Computed values

theta-aluminium oxide, +3.38% shear deformation between [100] and [010] / mBEEF / hole eff. mass (directional harmonic avg.): 4.538 m_0 / E(ε) − E(0): 4.582 meV/atom / shear stress: 4.632 GPa
CoPdAs [Pnma] / DFT-LDA / lowest optical phonon frequency at Γ (imaginary shown as negative): 96.33 cm^-1
SnO₂ (stannic oxide) [Fd-3m], -3.6% [110] uniaxial strain / BLYP / computed min. direct gap: 1.356 eV [measured: unstrained SnO2 (rutile, P42/mnm): band gap 3.5 eV]
ordered Mg₀.₅Zn₀.₂₅Hg₀.₂₅S₀.₂₅Se₀.₇₅ [Pm] / HSE06 hybrid DFT / minimum distance from S to its nearest neighbors: 2.449 Å / distance from S to its farthest first-shell neighbor: 2.582 Å
Ni₄InSn₂Sb [Pmm2] / r2SCAN meta-GGA / density of states N(E) averaged over approximately E_F ± 0.2 eV: 0.499 states/eV per atom / modulus of rigidity (Hill average): 44.71 GPa / isotropic Young's modulus in the Voigt–Reuss–Hill (VRH) scheme: 119.4 GPa / Voigt-Reuss-Hill Poisson ratio ν_VRH: 0.335 / polycrystalline longitudinal elastic wave velocity v_l: 4.457 km s⁻¹ / v_t (polycrystal): 2.220 km s⁻¹
ZrVSb [I4/mmm] / PET-MAD-S 1.6 (machine-learned potential) / modulus of rigidity (Hill average): 32.12 GPa / isotropic Young's modulus in the Voigt–Reuss–Hill (VRH) scheme: 88.01 GPa / c11: 123.4 GPa / c12: 95.56 GPa / c13: 103.7 GPa / c33: 195.7 GPa
ScIrCoGe [F-43m], under 20 GPa pressure / WC / magnetic moment per atom: 0.2 μB/atom
LiHg2InSe2S2 [P-4], +1% biaxial strain in the (001) plane / HSE06 hybrid DFT / computed E_gap: 1.5 eV
C₂₆H₁₀F₂N₄S₂ [P-1] / LAK / electron band mass: 1.63 m_0
monoclinic fergusonite lutetium orthoniobate, uniaxially strained by +2% along [010], zero transverse strain / HSE12s+SOC / computed E_gap: 5.6 eV
Pb₂HgSnS₄ [Pmm2] / SCAN / reflectance (589 nm): 44.77 % / extinction coefficient k at 589 nm: 1.764 / index of refraction at 193 nm: 1.118 / extinction coefficient k at 193 nm: 1.657
WTa₂S₂Se₄ [Cm] / rev-vdW-DF2 / ΔE_f: -0.9 eV/atom
Cu₃TaS₃Te [R3m] / r2SCAN meta-GGA / B_0: 42 GPa
C₁₄H₄Se₁₂ [P-1] / r²SCAN+D3(BJ) / mean atomic volume: 17 Å³/atom
Ta₃MoW₂C₃ [P3m1] / SCAN (remark: doubtful: it includes the strain energy of another functional's geometry) / ΔE_f: -0.3 eV/atom
Ti₂Ir₆B [Fm-3m] / AM05 / computed E_gap: 0.0 eV
Hf₄MgGaN₂ [P-6m2] / PET-OMat-S (machine-learned potential) / lowest optical phonon frequency at Γ (imaginary shown as negative): 43.85 cm^-1
MnRu2As [P4/mmm], spins 120° spiral / HISS / computed E_gap: 0.0 eV
PtWS₄ [R-3m] / OFR2 / density of states N(E) averaged over approximately E_F ± 0.2 eV: 0.204 states/eV per atom
Ga₆AlPSb₆ [Imm2], -1% (001) biaxial strain / r2SCAN meta-GGA / hole eff. mass (directional harmonic avg.): 0.188 m_0 / E(ε) − E(0): 1.711 meV/atom / mean in-plane normal stress in the tension-positive convention: -1.014 GPa
Hf₃Fe₄Ga [R-3m] / vdW-DF2 / ΔE_f: -0.3 eV/atom
Sc2GeI2 [R-3m] / rev-vdW-DF2 / mean atomic volume: 28 Å³/atom
LiVRhTl [F-43m] / DFT-LDA / hole eff. mass (directional harmonic avg.): 0.285 m_0
HfNbSe3Te [Pm] / HSE06 hybrid DFT / density of states N(E) averaged over approximately E_F ± 0.4 eV: 0.399 states/eV per atom
YCuSi [P4/nmm], at 1.5 GPa / r2SCAN meta-GGA / volumetric strain: -1.451 %
ordered Sn₀.₅Ge₂.₅Pb [Pmm2], -1.5% [001] uniaxial strain / MACE-MPA-0 (machine-learned potential) / E(ε) − E(0): 0.553 meV/atom / uniaxial stress (+ tensile, − compressive): -0.399 GPa
Fe₃Co₂Pt₄Ni₃ [P2/m] / EAM (force field) / mean atomic volume: 12 Å³/atom
C4H24F12N12Zr2 [P-1] / RS-DDH (remark: doubtful: the cell may not be fully relaxed) / computed min. direct gap: 9.419 eV
PtSeTe, sheet / HSE06 hybrid DFT / computed E_gap: 0.9 eV
ordered Sr₂InZn₃Sn₁.₅Ge₂.₅ [Fmm2], +1.5% (001) biaxial strain / PET-OMat-S (machine-learned potential) / mean atomic volume: 24 Å³/atom
TaAg [Pm-3m] / DFT-LDA / ΔE_f: 0.6 eV/atom
Ti₄Pd₃Pt [Fmm2] / SOGGA / ΔE_f: -0.7 eV/atom